Computed values

ordered Mg₀.₅Cd₀.₅Se [Pc, monoclinic] | PET-OMat-S+D3(BJ) (machine-learned potential) | average volume per atom 25.7 A^3/atom